First-principles data

formula, space group, theory, result
Ga₂AlBAs₄, Pm, mBJ, orientationally averaged effective hole mass (harmonic average) 0.244 m_e
LiCrS₂, C2/m, MACE-MPA-0 (machine-learned potential), elastic-constant Debye temperature TD 455.4 K
Ga₂PAs, C2, PBE, volumetric mass density 4.583 g/cm3; nearest-neighbor distance averaged over all atoms 2.417 angstrom; a 5.624 angstrom; b 16.87 angstrom; cell length c 5.624 angstrom; lattice parameter β (conventional cell) 90.00 deg
LaZn, Pm-3m, PBEsol, "D(E) averaged from about 0.2 eV below to about 0.2 eV above EF 0.986 states/eV per atom; average electron speed at the Fermi level 4.294 10⁵ m/s; intraband plasma frequency ωp (isotropic average) 5.064 eV; bulk resistivity × MFP, directional mean 10.80 10⁻¹⁶ Ω m²"